DFT results

Q: What does r²SCAN give for Ba3LaGaIr2O12 (R3m) (remark: the magnetic order is undecided)?
A: The maximum local magnetic moment is 0.97 Bohr magnetons and the μ_0M_s is 0.00 T.

Task: estimate the r2SCAN+rVV10 result for trigonal MoNbGaO7 (P-3).
Answer: D_calc 4.90 g/cm³, energy relative to competing phases 68 meV/atom and crystal binding energy relative to isolated atoms 5.92 eV/atom